cubic antiperovskite Ba₃SbN, (110) surface
functional: r2SCAN meta-GGA
remark: may be polar
surface energy: 0.92 J/m²

ScHf (space group P-6m2), (20-21) surface
functional: r2SCAN meta-GGA
surface energy: 1.64 J/m²

Bi₄MgO₉ (space group P2/c), (111) surface
functional: r2SCAN meta-GGA
surface energy: 0.56 J/m²

Dy₂Ir₂Zn (space group Immm), (112) surface
functional: r2SCAN meta-GGA
surface energy: 1.39 J/m²